Calculated properties

Q: What does hybrid DFT (HSE06) give for Cd4SSeTe2 (Pm) (-1.2% biaxial strain in the (001) plane)?
A: The theoretical smallest direct gap is 0.724 eV.

Q: What does DFT (PBE) give for Pb₂HfGeN₄ (Cm, No. 8) (+1% [100] uniaxial strain)?
A: The d_max from Hf to its first coordination shell is 2.076 angstrom and the mean transverse strain ε_trans is -0.235 %.